Ba2AuAs in R-3m, No. 166 by DFT-HSE06 -> theoretical band gap Eg 1.10 eV
KAgTa2Si4O14 in P21, No. 4 by DFT-HSE06 -> theoretical band gap Eg 5.17 eV